Calculated properties

crystal; space group; theory; dNN(Cr–O) [Å]; dNN(Pb–O) [Å]
monoclinic PbCrO4; P21/c; DFT (r2SCAN); 1.63; 2.51